Calculated properties

beta-silicon nitride, C-for-N substitution (CN) (site 1 of 2), 3.12% C | PBE0@PBE | calculated ε(lowest unoccupied) − ε(highest occupied) 3.103 eV | net magnetic moment of the simulation cell (spin only) 1 μ_B | largest local magnetic moment (spin contribution) 0.224 μ_B